| formula | symmetry | functional | result |
|---|---|---|---|
| Zr2FeRh | P4/mmm | r2SCAN | field gradient Vzz (Rh) 4.08 ×10²¹ V/m²; field gradient's asymmetry (Rh) 0.00 |
| brannerite-type CuV2O6 | C2/m | r²SCAN+U | field gradient Vzz (Cu) 17.7 ×10²¹ V/m²; field gradient's asymmetry (Cu) 0.35; quadrupole coupling size (Cu) 94.2 MHz; highest NQR line (Cu) 48.0 MHz; field gradient Vzz (V) 4.89 ×10²¹ V/m²; field gradient's asymmetry (V) 0.53 |
| trigonal Pb2BaCl6 | P-31m | r²SCAN+rVV10 | field gradient Vzz (Cl) -5.56 ×10²¹ V/m²; field gradient's asymmetry (Cl) 0.11; quadrupole coupling size (Cl) 11.0 MHz; highest NQR line (Cl) 5.51 MHz |
| tetragonal Bi2ZrMg | P4/mmm | r²SCAN+rVV10 | field gradient Vzz (Mg) -1.99 ×10²¹ V/m²; field gradient's asymmetry (Mg) 0.00; quadrupole coupling size (Mg) 9.59 MHz; highest NQR line (Mg) 2.88 MHz; field gradient Vzz (Zr) 0.92 ×10²¹ V/m²; field gradient's asymmetry (Zr) 0.00 |
| orthorhombic ZnRh3Mn2 | Cmmm | r2SCAN | field gradient Vzz (Zn) -0.19 ×10²¹ V/m²; field gradient's asymmetry (Zn) 0.43; quadrupole coupling size (Zn) 0.575 MHz; highest NQR line (Zn) 0.167 MHz |
| PbHf2C MAX phase | - | r2SCAN | field gradient Vzz (Hf) 10.8 ×10²¹ V/m²; field gradient's asymmetry (Hf) 0.00; quadrupole coupling size (Hf) 879 MHz; highest NQR line (Hf) 188 MHz; field gradient Vzz (Pb) -60.7 ×10²¹ V/m²; field gradient's asymmetry (Pb) 0.00 |
| tetragonal Rh3AlSr8O16 | I-42m | r2SCAN | field gradient Vzz (Al) -1.89 ×10²¹ V/m²; field gradient's asymmetry (Al) 0.34; quadrupole coupling size (Al) 6.70 MHz; highest NQR line (Al) 1.97 MHz |
| tetragonal Al2CuSrSi | I4mm | r2SCAN | field gradient Vzz (Si) -1.13 ×10²¹ V/m²; field gradient's asymmetry (Si) 0.00 |